Simulation summary

Calculations on a Hᵢ-Ta_Hf pair in ferroelectric orthorhombic HfO₂ (lowest formation energy configuration for each q) with DD-r2SCAN (remark: not checked against measurements) yield a lowest principal value of the elastic dipole (positive if it expands the crystal) (charge 0) of -4.4 eV, a middle principal value of the elastic dipole (positive if it expands the crystal) (charge 0) of -1.2 eV and a highest principal value of the elastic dipole (positive if it expands the crystal) (charge 0) of 1.1 eV.
With HSE06-D3(BJ)//r2SCAN+rVV10 with a CCSD(T) cluster correction, we obtain for the etch step (*O)3SiF + H2O(g) → (*O)2SiF(OH) + *OH (H2O breaking the Si-O back bond) on α-quartz SiO₂(101̄0) with 7.6 vicinal silanols per nm² (computational cell spanning 1.31 nm² in the surface plane) (remark: not checked against measurements) an adsorption energy before reaction (negative if bound) of -0.76 eV and a reaction energy (from the separated reactants to the product) of -0.16 eV.